Computed values

| compound | space group | system | method | Curie temperature by linear response [K] |
|---|---|---|---|---|
| FeVF₆ | R3̄, No. 148 | transition: Curie | r2SCAN linear response, Monte Carlo | 217 |